First-principles data

Within r²SCAN, MnFeCo2Ni6 [Pm] is found to have a mean distance from Fe to its 12 nearest neighbours of 2.505 Å and a mean distance from Mn to its 12 nearest neighbours of 2.510 Å.
Within r²SCAN, FePtNi10 [C2/m] is found to have a mean distance from Fe to its 12 nearest neighbours of 2.505 Å and a mean distance from Pt to its 12 nearest neighbours of 2.527 Å.